compound & space group & case & method & remark & result & measured \\
\hline
monoclinic C$_{8}$H$_{2}$Cl$_{4}$O$_{4}$ & C2/m & under an applied pressure of 3 GPa & LDA & doubtful & CBM effective mass 1.96 m_0 & - \\
Y4HfZr3O14 & R-3m & +1.5% biaxial strain in the (0001) plane & r²SCAN & - & lattice constant a 7.519 Å; c 17.97 Å; density 5.840 g/cm3; average nearest-neighbor distance 2.135 Å; minimum distance from O to its nearest neighbors 2.067 Å; largest O–ligand distance in the first coordination shell 2.290 Å & - \\
tetragonal LuAg$_{4}$ intermetallic & I4/m & - & GGA-PBEsol & - & elastic modulus C$_{33}$ 130.3 GPa; elastic modulus C$_{44}$ 61.94 GPa; Poisson's ratio (Hill) 0.341; v$_{L}$ (polycrystal) 3.758 km/s; S-wave velocity of the polycrystalline material 1.847 km/s; Debye temperature derived from elastic moduli 235.4 K & - \\
orthorhombic SrYAuS$_{3}$ (strontium yttrium gold sulfide) & Cmcm & - & GGA-PBEsol & - & directionally averaged hole effective mass (harmonic mean) 0.501 m_0; modulus of rigidity (Hill average) 18.69 GPa; Young's modulus (Voigt–Reuss–Hill average) 50.85 GPa; structural energy difference relative to the P21/m form -6.29 meV/atom; Poisson's ratio (Hill) 0.361 & - \\
Ge4SSeTe2 & Cmmm & - & GGA-PBEsol & - & V/N 23.1 Å³/atom & - \\
tetragonal CrIr$_{2}$Ni$_{9}$ intermetallic & P4/mmm & at the lattice parameters of CrFe$_{2}$Ni$_{9}$ & GGA-PBEsol & - & S-wave velocity of the polycrystalline material 3.268 km/s; Debye temperature derived from elastic moduli 495.3 K & - \\
tetragonal Ba$_{4}$Hf$_{3}$S$_{10}$ (barium hafnium sulfide) & I4/mmm & [100]–[001] shear strain: +1.2% & r²SCAN & - & energy relative to the unstrained structure 0.336 meV/atom; shearing stress (τ) 0.344 GPa & - \\
AlW4Mo5 & P4/mmm & - & PET-OMAD-S (machine-learned potential) & - & bulk modulus 249 GPa & - \\
W4TeS7 & R3m & - & MS1 & doubtful: it includes the strain energy of another functional's geometry & formation energy -0.65 eV/atom & - \\
tetragonal MnCoTiSi$_{2}$ (manganese cobalt titanium silicide) & I$\bar{4}$m2 & - & r²SCAN & doubtful; without LO-TO splitting & highest optical phonon frequency at Γ 535 cm^-1 & - \\
Ag3AsS3 & R3c & - & rSCAN & - & computed band gap E$_{g}$ 1.31 eV & band gap = 2.0 eV (approximate) \\
monoclinic Mg$_{4}$Te$_{2}$I$_{3}$Br & Cm & - & evGW0@r²SCAN & - & computed E$_{g}$ (direct) 2.943 eV & - \\
tetragonal NdCuCoP$_{2}$ (neodymium copper cobalt phosphide) & I$\bar{4}$m2 & - & PET-OMat-S (machine-learned potential) & - & elastic modulus C$_{44}$ 81.93 GPa; Poisson's ratio (Hill) 0.253; v$_{L}$ (polycrystal) 5.240 km/s; S-wave velocity of the polycrystalline material 3.014 km/s; Debye temperature derived from elastic moduli 401.8 K & - \\
trigonal Sr$_{2}$CdZnO$_{2}$S$_{2}$ & P3m1 & - & HSE & - & computed band gap E$_{g}$ 3.19 eV & - \\
rhombohedral MgCdZn$_{2}$S$_{4}$ (magnesium cadmium zinc sulfide) & R3m & ε$_{biax}$ = +1.5% in the (0001) plane & r²SCAN & - & directionally averaged hole effective mass (harmonic mean) 0.573 m_0; energy relative to the unstrained structure 3.384 meV/atom; average in-plane stress (tensile positive) 1.743 GPa & - \\
tetragonal BaSe$_{2}$Te & P$\bar{4}$2$_{1}$m & - & GGA-PBEsol & - & V/N 28.0 Å³/atom & - \\
Ba2Sc2O5 & P4/mmm & - & mBEEF & - & CBM effective mass 0.76 m_0 & - \\
rhombohedral BiInSe$_{2}$ (bismuth indium selenide) & R$\bar{3}$m & - & r²SCAN & - & V/N 28.7 Å³/atom & - \\
orthorhombic In$_{3}$GaTe$_{4}$ (indium gallium telluride) & Pmmm & -0.8% axial strain in the [010] direction & PET-OMAD-S (machine-learned potential) & - & energy relative to the unstrained structure 0.349 meV/atom; stress along the uniaxial loading direction (positive for tension) -0.503 GPa & - \\
Ba2AlGaSn2H2 & P3m1 & - & GGA-PBEsol & - & V/N 23.4 Å³/atom & - \\
monoclinic KSnH (potassium tin hydride) & P2$_{1}$/m & - & r²SCAN & without LO-TO splitting & highest optical phonon frequency at Γ 1516 cm^-1 & - \\
CrRhNi6 & P4/mmm & - & GGA-PBEsol & doubtful & spin polarization near the Fermi level -4.36 % & - \\
trigonal Ti$_{2}$WMoCo$_{8}$ intermetallic & P3m1 & [0001]–[1$\bar{1}$00] shear strain: +1.8% & EAM (force field) & - & energy relative to the unstrained structure 0.661 meV/atom; shearing stress (τ) 0.901 GPa & - \\
MgTi2C & R-3m & +5.4% shear strain between [11-20] and [0001] & GGA-PBEsol & - & DOS within ~0.2 eV of E$_{F}$ 0.464 states/eV per atom; avg. Fermi velocity v$_{F}$ 2.859 10⁵ m/s; energy relative to the unstrained structure 2.685 meV/atom; shearing stress (τ) 1.361 GPa & - \\